First-principles data

Q: What does evGW0@PBEsol give for trigonal Sn3Br2I4 [P-3m1] (6 GPa)?
A: The computed band gap is 1.83 eV.